Calculated properties

Calculations on a surface O atom (bonded to 2 Hf, and to Si of the adsorbate; level with the adsorbate-free surface's top heavy atom) beside reacted Si2H6 (split into H5Si2 (on Hf and O) and H (on Hf)) on clean m-HfO₂(001) (areal coverage of 0.95 per square nanometer) with r2SCAN on r2SCAN+rVV10 geometries (remark: the surface is metastable, as it has a lower form; other products may be lower) yield a Q_Bader of O (ground state) of -1.51 e and a net Bader charge of the core-ionized oxygen atom, core-hole charge included of -0.89 e.